Computed values

Task: estimate the HSE06 result for a defect pair of Al-site Ge and Al-site Ti (GeAl–TiAl) in α-Al₂O₃ (remark: shallow levels aren't counted).
Answer: highest stable charge 2 e and lowest stable charge -4 e

Q: What does DD-RSH-CAM give for Cd-site In (InCd) in cadmium beryllium sulfide Cd₃BeS₄ (P4̄3m) (remark: further charges may be stable)?
A: The transition level above valence band (+1/-1) is 3.24 eV and the transition level below conduction band (+1/-1) is 0.05 eV.